Simulation summary

PET-OMat-S (machine-learned potential) run on LuPt5 in P6/mmm finished: average volume per atom = 18.2 Å³/atom
DFT-PBEsol run on Co3Fe2Ga in C2/m, No. 12 finished: E_f = -0.09 eV atom⁻¹
DFT-r2SCAN run on CdCs2O4Pb in P-1, No. 2 finished: average volume per atom = 18.1 Å³/atom
MACE-MPA-0 (machine-learned potential) run on C6Si2V3W in P3m1, No. 156, P3m1 order with 33% unlike pairs finished: energy difference ΔE with respect to the P3m1 arrangement having 0% dissimilar-atom pairs = -21.79 meV per atom
DD-RSH-CAM run on cytosine monohydrate (C4H7N3O2) in P21/c finished: computed smallest valence-to-conduction band gap at the same k-point = 7.356 eV
MACE-MPA-0 (machine-learned potential) run on Ba2O6SnTi in Fm-3m, No. 225 finished: energy relative to the P4/mmm phase = -7.96 meV per atom
PBEsol+DMFT run on FePtPdMn in I-4m2 (remark: not the ground state) finished: computed E_gap = 0.00 eV
MS-PBEl run on C28Cl14O6 in P21/c, No. 14 finished: computed smallest valence-to-conduction band gap at the same k-point = 0.903 eV
HSE06+D3 run on CuNCO in P21/m, -1.5% biaxial strain in the (001) plane finished: computed smallest valence-to-conduction band gap at the same k-point = 4.409 eV, reciprocal of the direction-averaged inverse hole effective mass = 1.632 m₀, strain-induced change in total energy = 0.574 meV per atom, mean in-plane stress σ∥ (positive = tensile) = -0.291 GPa
DFT-r2SCAN run on Hf2InGe in P4/mmm finished: 589 nm reflectivity = 63.39 %, refractive index at 589 nm = 3.305, optical constant k at λ = 589 nm = 4.192, refractive index at 193 nm = 1.540, optical constant k at λ = 193 nm = 2.462
DFT-PBEsol run on Pd2S2SeTe in P1, No. 1, P1 order with 67% unlike pairs finished: relative energy vs. P21 ordering = -10.06 meV per atom
DFT-r2SCAN run on LaPtAu2 in C2/c, at 4.5 GPa finished: DOS near EF (about ±0.2 eV) = 0.371 states/eV per atom